{"compound": "amorphous HfO₂ with 6.7 OH/nm²", "system": "reaction O-H* + HfCp(OMe)3 → O-Hf(C5H5)(OMe)2* + MeOH (HfCp(OMe)3 = (cyclopentadienyl)trimethoxohafnium) at a full inhibitor layer of aniline (bound by aniline + OH* → C6H6N* + H2O; 4.2 per nm²), less one molecule per cell,, 1.19 nm² cell", "method": "HSE06-D3(BJ)//r²SCAN+rVV10", "remark": "not checked against measurements; one patch of a glass that a learned potential made; the top may be a constrained point on the way into the layer", "energy of the transition state with respect to the separated reactants [eV]": -0.41, "shift of the transition-state energy by the inhibitor, inhibited less uninhibited surface, each at its best site [eV]": 1.53}